{"formula": "monoclinic Cs₃RbAu₂P₂", "sg": "Pm, monoclinic", "xc": "r2SCAN", "energy of formation [eV per atom]": -0.58}
{"formula": "triclinic CdInGaTe₂S₂", "sg": "P1, triclinic", "case": "lattice fixed to that of ZnInGaTe₂S₂", "xc": "PBEsol", "remark": "without LO-TO splitting", "top optical phonon [cm⁻¹]": 335}
{"formula": "trigonal NbTa₄Mo", "sg": "P3m1, trigonal", "xc": "r2SCAN", "resistivity from phonons at 300 K (in the basal plane) [μΩ cm]": 20.11, "resistivity from phonons at 300 K (along c) [μΩ cm]": 20.28, "electron-phonon coupling constant λ": 0.771, "electrons' mean free path at 300 K [nm]": 3.752}
{"formula": "hexagonal AgCuGa", "sg": "P6̄m2, hexagonal", "xc": "PBEsol", "remark": "without LO-TO splitting", "top optical phonon [cm⁻¹]": 213}
{"formula": "monoclinic ScNbO₄", "sg": "C2/c, monoclinic", "xc": "optPBE-vdW", "remark": "without LO-TO splitting", "top optical phonon [cm⁻¹]": 785}
{"formula": "orthorhombic ScGa₂AlN₄", "sg": "Cmmm, orthorhombic", "case": "+1% (010) biaxial strain", "xc": "mBEEF", "energy relative to the unstrained cell [meV/atom]": 2.710, "mean in-plane stress, positive in tension [GPa]": 3.310}
{"formula": "tetragonal Zn₅GaSn", "sg": "P4/mmm, tetragonal", "xc": "AM05", "energy of formation [eV per atom]": 0.14}
{"formula": "δ-Ni₂Al₃", "xc": "PBEsol+DMFT", "largest lasting moment of a d shell in the paramagnet [μB]": 0.027, "largest instantaneous moment of a d shell [μB]": 0.939, "mass enhancement of the quasiparticles": 1.099}
{"formula": "tetragonal AgPdAu₆", "sg": "I4/mmm, tetragonal", "xc": "HSE06", "remark": "doubtful", "density of states within about 0.2 eV of the Fermi level [states/eV per atom]": 0.283}
{"formula": "tetragonal Y₂AlGaO₄S₂", "sg": "I4mm, tetragonal", "xc": "BEEF-vdW", "transverse speed of sound in a polycrystal [km/s]": 3.726, "elastic Debye temperature [K]": 495.4}
{"formula": "SrZnO2", "sg": "P3121", "xc": "SCAN+rVV10", "hole mass (harmonic mean over directions) [m_e]": 2.482}
{"formula": "orthorhombic PtB₂", "sg": "Pmmn, orthorhombic", "xc": "TM", "density of states within about 0.2 eV of the Fermi level [states/eV per atom]": 0.323}